Computed values

Formula  Symmetry  Theory  Remark  Average volume per atom [Å³/atom]
Mn2Ni3Cu  No. 123  HSEsol  doubtful: it relaxed to a cell whose proportions differ from the given one's by over 8%  11.8
W2ZnS4  Fd-3m  DFT (r2SCAN)  -  17.8